Calculated properties

formula & symmetry & case & theory & density of states within about 0.2 eV of the Fermi level [states/eV per atom] \\
\hline
NbAlF$_3$ (niobium aluminum fluoride) & No. 221 & using the NbInF$_3$ cell parameters & LDA (VWN) & 1.303 \\
HfN (hafnium nitride) & No. 194 & - & MS-PBEl & 0.253 \\